Computed values

At the scalar-relativistic r2SCAN level, an isolated pair of neutral Rb and Cs atoms (lowest electronic state found, relative to the separate atoms) (remark: not checked against measurements) shows a pair potential V(r) at r = 3.75 Å of -0.109 eV.
At the DFT (PBEsol) level, Co substituting for Si at the coincidence interface of Si-terminated CoSi2(111) with N-terminated wurtzite AlN(000-1) (one antisite atom per 1.10 nm², matched at 9:13 surface cells, rotated by 13.9°, AlN strained by 0.7% and 0.7%) (remark: the same calculation in r2SCAN missed its lab check; an idealized interface, with no sites tried inside the AlN; the conductor would break within itself first) shows a work-of-separation change per antisite atom, Rice–Wang, CoSi2 fracture surface (embrittling if negative) of -0.65 eV.
At the r2SCAN molecular dynamics level, the recoil ejection of OH from the surface of amorphous HfO2 with 6.7 OH per nm² (6.675 eV center-of-mass recoil of OH along the outward normal, with its O atom 0.54 Å below the highest atom and 1 O-Hf bond to the substrate, cell area 1.19 nm², T = 0 K, one trajectory) (remark: a learned potential made the glass) shows a maximum restoring force on OH of 2.80 eV/Å, a Δz of OH at F_max of 0.80 Å, a polar ejection angle θ of OH at the moment of escape of 18 degrees, a lateral KE of the ejected OH as it comes clear of 0.13 eV, a kinetic energy of the OH group about its centre of mass as it comes free of 0.01 eV and a slab KE as the OH fragment clears the surface of 0.18 eV.
At the HSE06 at r2SCAN's lattice level, C on Si's site next to interstitial H in diamond cubic Si [Fd-3m] (charge +1, C3v symmetry) shows a bond length r(C–H) at the defect centre (64-site cell) of 1.111 Å.
At the HSE06 on r2SCAN geometries level, an O atom (bonded to 3 In and 1 Ga at 1.84 to 2.30 Å) in non-crystalline In-Ga oxide of metal composition In:Ga = 1:1 (pristine, quenched model 3) (remark: such values missed their lab check; a learned potential made the glass) shows an oxygen-17 quadrupolar coupling C_Q of -2.18 MHz.
According to ωB97M-V/SMD//B3LYP-D4, rupture of the Sn–O bond of Sn(OH)3-OSn(OH)3 (a molecular model of SnO2) on attack by acetic acid in water (pathway with the entering group first bound to the metal, at 1 M etchant with 3 more explicit waters) (remark: this method missed its lab check; includes the metal's uptake of water; the metal may hold too few waters; forms with a further bridge, which can be much lower, were left out) has an electronic energy of the pre-reaction complex with respect to the separated reactants of -129.8 kJ mol⁻¹, a relative electronic energy of TS1 (Sn–O bond forming, separated reactants = 0) of -111.8 kJ mol⁻¹, a relative electronic energy of the intermediate with the bond uncleaved and a new ligand other than water at the metal center (separated reactants = 0) of -173.2 kJ mol⁻¹, an electronic energy of the second transition state relative to the separated reactants (Sn-O forms and Sn-O breaks) of -124.0 kJ/mol and an electronic energy of the product complex relative to the isolated reactants of -150.6 kJ mol⁻¹.
According to r2SCAN+rVV10, monoclinic (P21/c) HfO2 with Sc on 3.12% of the cation sites and Ta on 3.12% of the cation sites (stress-free, one quasi-random Hf30ScTaO64 cell) (remark: not checked against measurements) has an energy relative to the polar orthorhombic Pca2_1 phase of -45.0 meV per formula unit.
According to r2SCAN meta-GGA, Ga on Zr's site in HfZrO4 [P-1] (an ordered alloy) has a Bader charge on Ga for defect charge state q = +1 of 1.99 e, a Bader charge on Ga for defect charge state q = -1 of 2.01 e, a Bader charge on Ga for defect charge state q = -2 of 1.47 e and a Bader charge on Ga for defect charge state q = -3 of 0.93 e.
According to optB88-vdW//rev-vdW-DF2, ScCl3* dissociation to ScCl2* and Cl* on the Al/Sc-terminated Al3Sc(111) surface at a preadsorbed Al coverage of 16.4 nm⁻² (supercell area of 1.16 nm²) (remark: the same calculation in rev-vdW-DF2 missed its lab check on clean surfaces' barriers; the barrier may be too high, as the path starts above the reactants' lowest state; the surface itself rearranges; the layer rearranges into a lower form than its reference) has an E_TS relative to the gas-phase reactant of -1.81 eV and a ΔE_a,app (covered − clean), with gas-phase reference states of 0.53 eV.
At the transition-state theory on PBEsol level, the Cu monomer on W(110) with a quarter of the first-layer atoms replaced by Cr (remark: not checked against measurements; the added element's arrangement is assumed) shows a single-path hopping rate in the most favorable direction at 25 °C of 31000 s⁻¹, a single-path hopping rate in the most favorable direction at 100 °C of 1.1e+06 s⁻¹, a single-path hopping rate in the most favorable direction at 250 °C of 6.5e+07 s⁻¹ and a single-path hopping rate in the most favorable direction at 400 °C of 6.3e+08 s⁻¹.
At the ωB97M-V/SMD//B3LYP-D4 level, the aqueous cleavage of the Si-O bond of Si(OH)3-OSi(OH)3 (a cluster model of SiO2) by OH⁻ (3 further explicit waters, etchant at 1 mol/L, associative path) (remark: this method missed its lab check) shows a ΔG of the reactant complex vs. separated reactants (25 °C) of -27.9 kJ mol⁻¹, a ΔG_TS1 referenced to the separate reactants (Si–O bond making and H transfer, T = 25 °C) of 15.6 kJ mol⁻¹, a relative Gibbs energy of the intermediate adduct (25 °C, separated reactants taken as zero) of -3.6 kJ mol⁻¹, a free energy of the second transition state (Si–O bond breaking) relative to the isolated reactants at 25 °C of 14.5 kJ mol⁻¹ and a ΔG_PC relative to isolated reactants (T = 25 °C) of -17.5 kJ mol⁻¹.
At the r2SCAN+rVV10 level, the reaction O-H* + GeH4 → O-GeH3* + H2 on methylated amorphous SiO2 with 2.8 Si-CH3/nm² and 1.4 OH/nm² (model of SiOCH) (surface cell area 1.45 nm²) (remark: this method missed its lab check on barriers; one patch of a glass that a learned potential made; the slab may have a lower form) shows a reaction barrier from the adsorbed state of 2.03 eV and an E_TS − E(separated reactants) of 1.73 eV.
According to HSE06 + Boltzmann transport with a constant mean free path, La3Pt3Bi4 [I-43d] (r2SCAN structure) (remark: the same calculation in r2SCAN missed its lab check; without dispersion, so weakly bound layers or chains may lie too far apart) has an ordinary Hall coefficient R_0 in the weak-field limit at 295 K (negative for electron-like carriers) of -3.08 ×10⁻¹⁰ m³/C.
According to HSE06 + one-dimensional multiphonon theory, Pd on Al's site in alpha-Al2O3 [R-3c] (net spin 1 μB at charge -2 and 0 μB at charge -3) (remark: the carrier changes its orbital on the way; other routes probably dominate; such values missed their lab check badly, and real capture can be far faster) has a σ_n (direct multiphonon, 300 K, q = -2) of 2.3e-21 cm², a σ_n (direct multiphonon, 150 K, q = -2) of 1.9e-22 cm², a σ_n (direct multiphonon, 450 K, q = -2) of 6.9e-21 cm², a direct multiphonon rate coefficient for electron capture at T = 300 K into the defect with initial charge q = -2 of 4.4e-14 cm³/s and an E_a of the electron capture cross section around 300 K, defect initially in charge state -2 of 0.08 eV.
At the RPBE level, interstitial O in Co [P63/mmc] (ferromagnetic, most stable site, O next to 6 Co, O taken from H2O with release of H2) (remark: this method missed its lab check on heats of solution) shows a heat of solution without zero-point correction of 2.63 eV and a solution energy E_sol including zero-point energy of 2.42 eV.
According to RPBE, diffusion of interstitial O in delta-TiN (path: the lowest for long-range travel) (remark: not checked against measurements) has a migration barrier of 1.08 eV, an activation volume for migration (positive when the barrier increases with pressure) of 0.9 Å^3, a rate of change of the diffusion barrier with equibiaxial tensile strain in the (001) plane of -22 meV/% and a strain derivative of the migration barrier for uniaxial stress along [100] (tensile strain positive) of -9 meV/%.
At the RPBE on r2SCAN geometries level, a primary Mg recoil in MgO [Fm-3m] (single 67.5 eV recoil event, 6 O nearest neighbours, 184-atom supercell at 0 K, initial velocity ~3° from [111] and 52° from the vector to one of those neighbours, aimed to miss the O atom 3.6 Å ahead by 0.2 Å) (remark: not checked against measurements) shows a trajectory's peak potential energy above that of the defect-free crystal of 45.73 eV.
At the LC-ωPBE-D3(BJ)/SMD//B3LYP-D4 level, the aqueous cleavage of the Si-O bond of Si(CH2SiH3)(OH)2-OSiH3 (a cluster model of a low-k film or a silane's monolayer) by OH⁻ (with 3 extra explicit water molecules and 1 M etchant, via an associative route) (remark: this method missed its lab check; the change with temperature is unreliable) shows a log10 of the reaction rate per bond in 1/s from the Eyring equation at 80 °C with 1 M etchant of 2.3.
At the HSE06-D3(BJ)//r2SCAN+rVV10 with a CCSD(T) cluster correction level, the etch step (*Ge)2(*SiH)GeH + CH3(g) → (*Ge)2(*SiH)Ge• + CH4(g) (CH3• taking H) on Si0.5Ge0.5(100)-(2×1), with one H on each dimer atom (1.22 nm² cell) (remark: this method missed its lab check on barriers; no saddle was found; one random arrangement of the alloy; semilocal DFT tends to lower or remove radicals' barriers) shows an E_a,overall (largest rise from any state to a later one, incl. desorption) of 0.16 eV.
According to RPBE, interstitial C in Al6Re [Cmcm] (remark: not checked against measurements; a host atom left its site as it relaxed) has a ΔE_f relative to the most stable C site (Al-rich limit set by E_f = 0 for a native defect) of 0.93 eV, a ΔE_f relative to the most stable C site (Re-rich limit set by E_f = 0 for a native defect) of 0.00 eV and a formation energy relative to the most stable C site, at the midpoint of the chemical potential range of 0.00 eV.
According to r2SCAN+rVV10, Sc-doped polar orthorhombic (Pca2_1) HfO2 with Sc on 6.25% of cation sites, compensating vacancies on 1.56% and uncompensated vacancies on 3.12% of the O sites (zero stress, one Hf30Sc2O61 special quasirandom structure (SQS)) has a mean Sc charge state from Bader partitioning, positive for electron loss of 2.11 e, a mean Hf charge state from Bader partitioning, positive for electron loss of 2.64 e and a mean O charge state from Bader partitioning, positive for electron loss of -1.37 e.
At the harmonic transition-state theory on r2SCAN+rVV10//rev-vdW-DF2 level, the reaction SiI2* → SiI* + I* on Si-terminated NbSi2(10-12) (remark: the same calculation in rev-vdW-DF2 missed its lab check on barriers) shows a log10 of the probability of reaction per surface impingement from the gas at 300 °C of 0.0.
According to HSE06 hybrid DFT, interstitial H in hexagonal La2O3 [P-3m1] (charge 0, spin 1/2, about D3d symmetry, nucleus: O with 4 La at 2.35 to 2.44 Å and 1 H at 2.47 Å, 2.47 Å from the atom with the most spin, mean of 6 alike) (remark: this charge is never the stable one) has a principal component of A(¹⁷O) with the smallest absolute value of -2.18 MHz, an intermediate-magnitude principal value of the ¹⁷O hyperfine tensor of -2.26 MHz, a ¹⁷O principal hyperfine coupling constant (largest in magnitude) of -30.9 MHz and a core spin-polarisation contribution to A_iso(¹⁷O) of 8.16 MHz.
At the r2SCAN meta-GGA level, a Ga dangling bond with two As and one O back-bond near the Al2O3/Ga-terminated GaAs(001) interface (0.5 Å into the GaAs from interface 2, the lower cation-terminated (001) face of GaAs against Al2O3, total charge 0, reaction: Ga• + NH3 → Ga-NH2 + H) (remark: one path at one site in one model; the released atom ends up bonded, not free; not checked against measurements) shows an apparent reaction barrier measured from the isolated neutral dangling bond and gaseous NH3 of 1.00 eV and a final-state energy relative to the isolated neutral dangling bond and gas-phase NH3 of 0.61 eV.